DFT results

[BLYP] triclinic BiSbAs2O10 in P-1, no. 2: calculated bandgap = 1.12 eV
[HSE06@PBE] Janus SnSSe in P3m1, no. 156, sheet, 1 layer (remark: doubtful): valence band maximum below the vacuum level = 6.45 eV
[r2SCAN+rVV10] rhombohedral MgY2 in R32, no. 155: density of states N(E) averaged over approximately E_F ± 0.4 eV = 1.215 states/eV per atom
[DFT (r2SCAN)] rutile SnO2(001) slab, 6.5 Å film: calculated lowest direct bandgap = 1.139 eV [experiment: bulk SnO2 (rutile, P42/mnm): band gap 3.59 eV (direct forbidden)]
[rigid-ion Morse (force field)] monoclinic SnGeSi4O12 in C2, no. 5: K_0 = 26 GPa
[HSE06@PBE] tetragonal LiBeP in P4/nmm, no. 129: calculated bandgap = 1.85 eV
[DFT (PBEsol)] TaSiC2 in P3m1, N substituting for C (site 3 of 6), 1 in 18: substitutional energy = -2.05 eV
[DFT-LDA] α-Ga2O3 in R-3c: calculated lowest direct bandgap = 2.499 eV [experiment: smallest direct gap 5.3 eV (α (corundum))]
[SevenNet-l3i5 (machine-learned potential)] monoclinic Sc4AlGaN6 in Cm, no. 8: K_0 = 145 GPa
[optB88-vdW] monoclinic InScAl2O6 in Cm, no. 8: effective mass of electrons = 0.39 m_0
[MEAM (force field)] B1 AlN(110) slab, 12.9 Å film: surface energy = 2.70 J/m^2
[DFT (PBEsol)] tetragonal TaTe4(110) slab in P4/mcc, no. 124, 18.8 Å film: workfunction = 4.01 eV
[revPBE] tetragonal NaLiAsPN4(100) slab in I-4, no. 82, 12.4 Å film: electron affinity χ = 3.01 eV
[EAM (force field)] cubic Pd3Au in Fm-3m, no. 225 (remark: doubtful: the cell and its end members may not have kept one structure): alloy formation energy referenced to the Im-3m phases of gold and palladium = -30.47 meV atom⁻¹
[B3LYP] monoclinic Ga4ScAlN6 in Cm, no. 8: calculated bandgap = 3.89 eV
[PW91] PbBr2, sheet: valence band maximum below the vacuum level = 7.05 eV
[PET-OMat-S (machine-learned potential)] Pt6Si2Ge in P-6 (remark: doubtful: the cell and its end members may not have kept one structure): energy relative to the composition-weighted average of Pt2Si and Pt2Ge in their P-62m forms = -8.109 meV atom⁻¹
[DFT (PBE)] L11 CoPt(11-20) slab, 4.1 Å film: nearest-neighbor distance averaged over all atoms = 2.504 Å, z_max − z_min of the slab's atomic positions = 2.651 Å, smallest interatomic separation = 2.284 Å
[PW91] Mg2CaSn2S5 in I4/mmm, (100) surface, 4.0 Å film: electron affinity χ = 2.80 eV
[DFT (PBEsol)] rhombohedral TiTaCN in R3m, no. 160: cell parameter a = 3.065 Å, c-axis lattice parameter = 15.09 Å
[DFT (PBE)] orthorhombic HfGe2SiO8 in Cmmm, no. 65, neutral O vacancy (VO) (next to 1 Ge, 1 Hf and 1 Si), 24-atom cell, from the pure elements (remark: doubtful: it includes the strain energy of another functional's geometry): defect formation enthalpy ΔH_f = 4.09 eV
[DFT (PBE)] trigonal CdHgZnS3 in P3m1, no. 156, substitutional Sb on the S site (SbS) (next to 1 Cd and 3 Zn), 8.33% Sb (remark: doubtful: the moment doesn't fit the electron count, so bands are partly filled on this k-mesh): total spin magnetic moment of the cell = 0.560 μB, maximum atom-resolved spin moment = 0.119 μB
[PBE+D3(BJ)] Ag3PS4 in Pmn21, (100) surface, 15.1 Å film (remark: doubtful: it includes the strain energy of another functional's geometry): surface energy = 0.48 J/m^2
[DFT (PBE)] tetragonal ZrBrCl(100) slab in P4/nmm, no. 129, 4.6 Å film: surface energy = -0.13 J/m^2